Simulation summary

| compound | symmetry | method | remark | formation energy from the elements [eV per atom] |
|---|---|---|---|---|
| ordered ZrSi₁.₅Ge₀.₅ | #38 | BEEF-vdW | doubtful: it includes the strain energy of another functional's geometry | -0.59 |
| Ag1 Al1 Li1 Sc1 Se4 | #39 | hybrid DFT (HSE06) | - | -1.15 |
| Ga5 In1 P1 Sb5 | #156 | vdW-DF2 | - | -0.15 |
| Nb1 V3 | #129 | hybrid DFT (HSE06) | - | 0.03 |
| RhCo3Al4 | P4/mmm | BLYP | doubtful: it includes the strain energy of another functional's geometry | -0.66 |
| ordered PtGe₁.₅Si₀.₅ | #39 | DFT (r2SCAN) | - | -0.25 |
| Bi1 Ta1 Ti2 Zr4 | #38 | MACE-MPA-0 (machine-learned potential) | - | 0.00 |
| Ba1 Pb4 S5 | #71 | DFT (r2SCAN) | - | -1.02 |